formula	symmetry	system	functional	remark	result
trigonal indium gallium aluminum arsenide InGaAlAs3	P3m1	-	r²SCAN+D3(BJ)	-	V/N 24 Å3/atom
trigonal ordered W0.5Mo0.5S0.25Se1.75	P3m1	under biaxial strain of -1.6% in the (0001) plane	optB88-vdW	-	reciprocal of the direction-averaged inverse hole effective mass 1.252 mₑ
TlGaSSe	P3m1	-	vdW-DF-cx	doubtful: it includes the strain energy of another functional's geometry	heat of formation -0.4 eV/atom
tetragonal ordered CsI0.5Br0.5	P4/mmm	-	GGA-PBE	-	reciprocal of the direction-averaged inverse hole effective mass 1.311 mₑ; G_VRH 5.67 GPa; E_VRH 14.50 GPa; C11 23.91 GPa; C12 4.31 GPa
trigonal lead tin phosphide PbSnP2	P3m1	-	B3PW91	-	calculated E_g 1.3 eV
gallium(II) telluride	-	sheet, in-plane uniaxial ε = +3%, ⊥ shortest lattice translation	GGA-PBEsol	-	EA 3.9 eV
orthorhombic Al2B2N3P	Amm2	-	PET-OMAD-S (machine-learned potential)	-	heat of formation -0.5 eV/atom
SnBiSbSe4	R3m	-	HSE	-	calculated minimum vertical band gap 0.448 eV
orthorhombic TaCu3Se2S2	Cmm2	under biaxial strain of -1% in the (001) plane	GGA-PBE	-	calculated E_g 1.7 eV
orthorhombic SnPb2S2Te	Immm	under biaxial strain of -1.5% in the (001) plane	GGA-PBEsol	-	a-axis lattice constant 4.183 angstrom; b-axis length 5.958 angstrom; c lattice constant 12.88 angstrom; density ρ 7.502 g/cc; mean distance to the closest neighbouring atom 2.924 angstrom; shortest Sn nearest-neighbour distance 2.894 angstrom
tetragonal Au5HI4	I4/mmm	-	r²SCAN+D3(BJ)	-	V/N 31 Å3/atom
cubic magnesia	Fm-3m	under biaxial strain of +3% in the (001) plane	GGA-PBE	-	electron effective mass m* 0.33 mₑ